Simulation summary

Ni2Mn3O8 in P63mc, temperature: 300; Boltzmann equation in r2SCAN+U+rVV10 (remark: without scattering by spins); mean lattice thermal conductivity in r2SCAN+U with dispersion forces at 300 K 10.23 W/(m K); lattice thermal conductivity in its worst direction at 300 K by the Boltzmann equation in r2SCAN+U 5.26 W/(m K); ratio of the best direction's lattice thermal conductivity to the worst's at 300 K by the Boltzmann equation in r2SCAN+U 2.42